According to ωB97M-V//ωB97X-D3(BJ), gas-phase fragmentation of the S2F2⁻ anion to F⁻ and neutral SSF (parent molecule: disulfur difluoride) (remark: not checked against measurements) has a 0 K dissociation energy of 1.09 eV. At the ωB97M-V//ωB97X-D3(BJ) level, the gas-phase dissociation 2-C5F8⁺ → CF3CCCF2CF2⁺ + F (parent molecule: octafluoro-2-pentyne) (remark: not checked against measurements) shows a 0 K dissociation energy of 2.52 eV.